Simulation summary

* monoclinic ZrO$_2$ (P2$_1$/c), (Sc$_{Zr}$–Ta$_{Zr}$) defect complex, charge -1, spin 1/2, about C1 symmetry, nucleus: Zr with 7 O at 2.05 to 2.28 Å, 3.45 Å from the atom with the most spin: r²SCAN on HSE06 geometries net unpaired spin inside the atomic Voronoi polyhedron 0.017 electrons
* sinoite (Si$_2$N$_2$O), Co$_{Si}$ center, net spin 5 μB at charge 0 and 4 μB at charge -1: DD-r²SCAN + one-dimensional multiphonon theory with HSE06 coupling (remark: from an extrapolated curve; other routes probably dominate; such values missed their lab check badly, and real capture can be far faster) direct multiphonon hole capture cross-section at 300 K, charge state -1 3.8e-18 cm²